Computed values

Q: What does DFT (PBE) give for monoclinic Sn$_2$Ge$_2$STe$_3$ (Cm) (-1% equibiaxial strain in (010))?
A: The longest distance from Sn to its first shell of neighbours is 3.326 Å and the strain normal to the (010) plane is 0.501 %.

Task: estimate the DFT (PBEsol) result for orthorhombic Sn$_2$GeSiO$_8$ (Cmmm) (+1.5% axial strain in the [010] direction).
Answer: longest distance from Sn to its first shell of neighbours 2.114 Å and mean transverse strain -0.116 %

Q: What does DFT (PBE) give for monoclinic SnGeSb$_4$Te$_8$ (Cm) (+2% axial strain in the [001] direction)?
A: The longest distance from Sn to its first shell of neighbours is 3.504 Å and the mean transverse strain is -0.271 %.

Q: What does DFT (PBEsol) give for orthorhombic Au$_3$Ag$_3$Sn$_2$ (Pmm2) (under 2.5 GPa)?
A: The longest distance from Sn to its first shell of neighbours is 3.034 Å and the change in volume is -2.263 %.

Task: estimate the DFT (PBEsol) result for ε-Cu3Sn (Pmmn) (-2.4% biaxial strain in the (001) plane).
Answer: longest distance from Sn to its first shell of neighbours 2.808 Å and strain normal to the (001) plane 3.470 %

Q: What does DFT (PBE) give for monoclinic Pt$_3$Cd$_3$SnSb (Pm) (+2% equibiaxial strain in (100))?
A: The longest distance from Sn to its first shell of neighbours is 2.819 Å and the strain normal to the (100) plane is -2.333 %.

Task: estimate the DFT (PBEsol) result for monoclinic Ag$_3$Cu$_3$Sn$_2$ (Pm) (-1.5% equibiaxial strain in (001)).
Answer: longest distance from Sn to its first shell of neighbours 2.977 Å and strain normal to the (001) plane 1.746 %

Task: estimate the DFT (PBEsol) result for SnGe (F222) (-1.2% biaxial strain in the (100) plane).
Answer: longest distance from Sn to its first shell of neighbours 3.069 Å and strain normal to the (100) plane 0.998 %

Task: estimate the DFT (PBEsol) result for CuInSn2O6 (Pmm2).
Answer: longest distance from Sn to its first shell of neighbours 2.103 Å

Task: estimate the DFT (PBEsol) result for orthorhombic Si$_2$CSn (Pmm2) (under 2.5 GPa).
Answer: longest distance from Sn to its first shell of neighbours 2.218 Å and change in volume -2.264 %

Task: estimate the DFT (PBE) result for orthorhombic CdZnSnO$_4$ (Pmma) (+0.8% equibiaxial strain in (001)).
Answer: longest distance from Sn to its first shell of neighbours 2.184 Å and strain normal to the (001) plane -0.895 %

Task: estimate the DFT (PBE) result for monoclinic SnSi$_2$C$_3$ (Cm) (-1.5% equibiaxial strain in (001)).
Answer: longest distance from Sn to its first shell of neighbours 2.162 Å and strain normal to the (001) plane 0.462 %

Task: estimate the DFT (PBEsol) result for SnSi3 (Fmm2) (+1.5% biaxial strain in the (010) plane).
Answer: longest distance from Sn to its first shell of neighbours 2.630 Å and strain normal to the (010) plane -1.416 %

Q: What does DFT (PBE) give for orthorhombic Ag$_3$Sn?
A: The longest distance from Sn to its first shell of neighbours is 3.045 Å.

Task: estimate the PBE+D3(BJ) result for orthorhombic PbTiCSn (Pmm2).
Answer: longest distance from Sn to its first shell of neighbours 2.152 Å

Q: What does DFT (PBEsol) give for orthorhombic HfSnO$_4$ (Cmmm) (+3% equibiaxial strain in (001))?
A: The longest distance from Sn to its first shell of neighbours is 2.139 Å and the strain normal to the (001) plane is -1.719 %.